Calculated properties

Compound & Space group & System & Theory & Remark & Highest-frequency Γ mode without LO–TO splitting [1/cm] \\
\hline
AuGaTe₂ & I4̄2d, no. 122 & - & PET-OMat-S+D3(BJ) (machine-learned potential) & without LO-TO splitting & 197 \\
InN₄Sc₃ & Pmmm, no. 47 & - & DFT-r2SCAN & without LO-TO splitting & 607 \\
Ag2SnSTe2 & P3m1 & - & rev-vdW-DF2 & without LO-TO splitting & 180 \\
Hg₃SeTe₅Zn₃ & P3m1, no. 156 & pressure: 1.5 GPa & DFT-PBEsol & without LO-TO splitting & 223 \\